| Crystal | Symmetry | Functional | Result |
|---|---|---|---|
| Zr2SiGeTeSe | Pmm2 | r2SCAN meta-GGA | frequency of the highest optical mode at Γ in the computed cell 317.5 1/cm; formation energy referenced to the P4mm phases of Zr2Si2TeSe and Zr2Ge2TeSe 4.429 meV atom⁻¹ |
| LaScO3 (lanthanum scandate) | P-6m2 | DFT (PBEsol) | frequency of the highest optical mode at Γ in the computed cell 648.0 1/cm |
| NaGeH3 (germylsodium) | P21/m | SG4 | frequency of the highest optical mode at Γ in the computed cell 1721 1/cm |
| La2SeSPo | Cm | DFT (PBEsol) | frequency of the highest optical mode at Γ in the computed cell 238.1 1/cm; formation energy referenced to the P-3m1 phases of La2S2Po and La2Se2Po 14.33 meV atom⁻¹ |
| Sr2H4SeS3 | Cm | rVV10 | frequency of the highest optical mode at Γ in the computed cell 2574 1/cm; formation energy referenced to the P-3m1 phases of SrH2S2 and SrH2Se2 1.448 meV atom⁻¹ |
| B1 magnesium selenide | - | DFT (PBEsol) | frequency of the highest optical mode at Γ in the computed cell 329.2 1/cm |
| Ti3ZrN4O2 | Amm2 | r2SCAN meta-GGA | frequency of the highest optical mode at Γ in the computed cell 886.1 1/cm; formation energy referenced to the I4/mmm phases of Zr2N2O and Ti2N2O 24.59 meV atom⁻¹ |
| MoWTe3Se | Cm | r2SCAN+rVV10 | frequency of the highest optical mode at Γ in the computed cell 318.4 1/cm |